DFT results

LDA predicts that the (10-10) surface plane of Cu2Al (P-3m1, no. 164) (10.7 Å thick film) has a work function of 4.7 eV. GGA-PBEsol predicts that the (101) surface plane of RhCu5 (P4/mmm, no. 123) (10.0 Å thick film) has a work function of 4.7 eV. GGA-PBEsol gives the (10-10) surface plane of Hf2Ni4ZnAl (P-3m1, no. 164) (3.5 Å thick film) a work function of 3.9 eV. HSE predicts that a thin (001)-oriented layer of Ta3Mo (thickness ≈ 11 Å, indexed as {332} in the underlying cubic cell, W substituted for the outermost Ta) has a work function of 4.3 eV. r²SCAN gives a thin (101)-oriented layer of Pd4Ag3 (thickness ≈ 8 Å, indexed as {771} in the underlying cubic cell, Zn substituted for the outermost Ag) a work function of 4.5 eV. GGA-PBEsol gives the (010) surface plane of CoCrP2 (Pmc21, no. 26) (11.5 Å thick film) a work function of 4.4 eV. HSE predicts that the (110) surface plane of MgRuNiGa (F-43m, no. 216) (4.2 Å thick film) has a work function of 3.8 eV. TASK gives the (101) surface plane of La4YSn3 (I4/mcm, no. 140) (11.1 Å thick film) a work function of 2.6 eV.